DFT results

crystal; space group; case; theory; remark; result
Mo occupying Si sites at the coincidence-lattice interface of tetragonal MoSi2(110) against Ta-terminated TaN(0001) (WC structure); -; interface area per antisite atom 0.71 nm², commensurate at 4:9 surface cells, 0.1° twist, TaN strains 2.8% / 2.5%; RPBE; "the same calculation in r2SCAN missed its lab check; an idealized interface, with no sites tried inside the TaN; the conductor would break within itself first"; Rice–Wang cohesion change ΔW_sep per antisite atom on the TaN fracture surface (negative means embrittling, positive means strengthening) 1.19 eV
LiMgPdSn; F-43m; relaxed using the r2SCAN functional; PBEsol + Boltzmann transport with a constant mean free path; the same calculation in r2SCAN missed its lab check; "1/(e·abs(mean RH)) at 295 K 2.52 ×10²² cm⁻³; Hall-effect mobility at 295 K per nm of carrier mean free path 2.07 cm2/V·s"